Simulation summary

crystal & symmetry & case & functional & remark & result \\
\hline
Y-doped polar orthorhombic HfO2 (Pca2₁) with Y on 12.5% of cation sites and charge-compensating vacancies on 3.12% of O sites & - & (111) film, -2% biaxial strain, Hf28Y4O62 SQS cell, homogeneous polarization switching via Pbcm with O crossing the cation planes & r2SCAN+rVV10 & this method missed its lab check; real films switch at far lower fields & intrinsic Ec from the steepest slope of the path (forward) 21.0 MV/cm; ideal coercive field from the steepest point of the switching energy profile, backward 27.6 MV/cm \\
amorphous In-Ga-Zn oxide (In:Ga:Zn = 2:1:1) & - & metal with a share of the trapped electrons at an O vacancy holding one H (charge -1; with two electrons trapped on metals) & HSE06 ΔSCF on r2SCAN geometries & not checked against measurements; a learned potential made the glass; without the cell's charged background, about 0.2 eV higher per unit of positive charge; most sites may ionize in a larger cell; some sites aren't minima in HSE06; some sites include a lasting rearrangement of the glass; most sites are probably less stable than at charge +1 & minimum In 3d core-level binding-energy shift over 33 In sites (relative to the In mean in the defect-free film) -0.94 eV; highest indium 3d binding-energy shift among the 33 sites occupied by indium, with that element's mean in the defect-free film taken as zero 0.02 eV; average In 3d chemical shift for indium bonded to 3 O (8 sites, relative to the mean indium binding energy in the defect-free film) -0.56 eV; average In 3d chemical shift for indium bonded to 4 O (14 sites, relative to the mean indium binding energy in the defect-free film) -0.51 eV; average In 3d binding energy of the 3 sites bonded to 4 O and 1 H minus the average for In in the defect-free film -0.35 eV; average In 3d chemical shift for indium bonded to 5 O (5 sites, relative to the mean indium binding energy in the defect-free film) -0.67 eV \\
[Fe(CN)2(H2O)4]⁺(aq) & - & octahedral, doublet, ligand bound by 2 C; ligand, in any protonation state: cyanide & B3LYP-D4/C-PCM with no outer waters & - & Fe-C(ligand) coordination bond length 1.919 Å; d_min(Fe–OH2) 1.939 Å; greatest iron–oxygen bond length to an aqua ligand 2.014 Å \\
InGaZnO4 (amorphous, 6.9 surface OH per nm²) & - & C atom (in C8H23N2Si; bonded to 2 H, N and C; one of 4 alike) of reacted SiH2(NEt2)2 (turned into C8H23N2Si (with H from the slab, on Ga and O)), θ = 0.43 nm⁻² & r2SCAN+rVV10 & one small patch, and a learned potential made the glass; the surface is metastable, as it has a lower form; other products may be lower & shortest C–H bond 1.09 Å; distance from C to its farthest bonded H neighbor 1.10 Å; C–N bond length 1.48 Å; r(C-C) 1.52 Å; height z (z = 0 at the top heavy atom of the adsorbate-free surface) 1.1 Å \\
cubic Y2O3 & Ia-3 & germanium-silicon pair (Ge(Y)–Si(Y)), charge +1, spin 1/2, on the Y site with 6 O at a mean 2.28 Å and the Y site with 6 O at a mean 2.28 Å, about C1 symmetry, nucleus: O with 1 Ge at 1.85 Å and 3 Y at 2.36 to 2.48 Å, 1.85 Å from the atom with the most spin & HSE06 & this charge is never the stable one & ¹⁷O Fermi contact term -29.3 MHz; A_dip(¹⁷O) (A∥ = A_iso + 2A_dip) -9.27 MHz; oxygen-17 quadrupole coupling constant (QCC) -4.96 MHz; EFG asymmetry parameter η 0.14; N↑ − N↓ in the atom's Voronoi cell 0.056 electrons; s-orbital spin population in the atom's PAW sphere 0.004 electrons \\
(001)-oriented SnF4 surface & - & ligand transfer F* + BCl3 → Cl* + BFCl2, which hands Cl to a top Sn atom (originally bonded to 6 F; already with 2 Cl in place of as many F), 1.65 nm² supercell & RPBE//r2SCAN+rVV10 & not checked against measurements; a state may be metastable & ΔE (separated reactants → separated products, most stable surface structure found) -0.36 eV \\
hydroxylated α-cristobalite SiO2(101) (single silanols, 4.9 OH/nm²) & - & band of the antisymmetric Hf-N stretch of N bonded to two C and Hf (mixed with the rock of CH3 bonded to N; symmetric N-C stretch of CH3 bonded to N; one mode per cell) at the reacting site after the step Zn-O-H* + Hf(NMe2)4 → Zn-O-Hf(NMe2)3* + HNMe2 (earlier: ZnMe2 binds at O-H and loses Me as CH4, then H2O replaces the grafted group's Me with OH, releasing CH4), 1.6 nm² surface cell & r2SCAN+rVV10 & such values missed their lab check in r2SCAN+rVV10; the product may have lower forms & ν̃_harm 542 cm-1; harmonic freq. (deuterated, H → D) 484 cm-1 \\
fcc Cu(111)/N-terminated NaCl-type TaN(111) (7 atomic layers)/fcc Cu(111) stack & - & films in order from the bottom, supercell of 13/9/13 surface cells, strained ≤ 1.5% to match, close-packed rows of each film at 14° then 14° to those of the film below, no misorientation between the two leads & r²SCAN & an idealized interface; a layer is distorted or partly rebuilt & interlayer spacing between the TaN and the upper Cu 2.87 Å; smallest nitrogen-copper distance between the TaN and the upper Cu 3.00 Å \\